r²SCAN gives an O atom (bonded to 2 Ga and 1 Zn; 3.02 Å from the defect) at an O vacancy holding two H (charge +2; as one H on metal and a hydroxyl; the missing O was bonded to 1 In and 3 Zn; nearest metals Zn at 1.9 Å, In at 1.9 Å, Zn at 2.0 Å, Zn at 3.1 Å and Zn at 3.2 Å) in low-density amorphous InGaZnO4 (4.75 g/cm³) (remark: not checked against measurements; a learned potential made the glass; without the cell's charged background, about 0.2 eV higher per unit of positive charge; with the core hole its sign may differ) an initial-state chemical shift of the O 1s binding energy from its mean in the defect-free film of 0.17 eV and an O 1s binding energy shift without final-state effects, relative to the same atom in the absence of the defect of 0.15 eV.